Computed values

We ran PBE+D3(BJ)-ATM on a nanosheet of Au2SO4 and found that its average two-dimensional elastic modulus E_2D is 27.52 N/m.